DFT results

According to SG4, trigonal Fr₄K₂I₃Cl₃ (P-3m1) has a Θ_D (elastic) of 98.80 K.

According to BEEF-vdW, an Au atom occupying a Mo lattice site (AuMo) in rocksaline MgMoN₂ (1 in 8) has a substitutional energy of 8.8 eV.

According to hybrid DFT (HSE06), a Pd atom occupying a Pt lattice site (PdPt) in triclinic Sr₅PtAg₂ (P-1) (1 in 4) (remark: doubtful: it includes the strain energy of another functional's geometry) has a substitutional energy of 0.6 eV.

At the r²SCAN+D3(BJ)-ATM level, the tetragonal Sr₂Pd (100) surface (I4/mcm) (11.1 Å film) shows a density of states N(E) averaged over approximately E_F ± 0.2 eV of 0.508 states/eV per atom.

According to r²SCAN+D3(BJ), the trigonal KMgSbCl₆ (11-20) surface (P312) (6.7 Å film) has an EA of 3.5 eV.

According to MS-PBEl, a Mo atom occupying a Ta lattice site (MoTa) in tetragonal TiTa₂W₃ (P4/mmm) (1 in 8) has a density of states N(E) averaged over approximately E_F ± 0.4 eV of 0.980 states/eV per atom.

At the DFT-PBEsol level, the tetragonal Hf₃Fe₂Cu (110) surface (P4/mmm) (4.4 Å film) shows an E_vac − E_F of 3.9 eV.

According to PET-OMAD-S (machine-learned potential), orthorhombic In₄GaP₄As (Imm2) has a volume of 25 Å³/atom.